First-principles data

crystal; system; method; remark; ¹⁷O NMR quadrupolar coupling parameter C_Q [MHz]
InGaZnO4 with an amorphous structure; "O atom (bonded to 1 In and 2 Ga; 3.09 Å from the defect) at an O vacancy holding one H (charge +1; as H on metal; the missing O was bonded to 3 In and 1 Ga; nearest metals In at 2.1 Å, In at 2.2 Å, Ga at 2.3 Å, In at 2.3 Å and Ga at 3.3 Å)"; HSE06 on r2SCAN geometries; "such values missed their lab check; a learned potential made the glass"; 3.19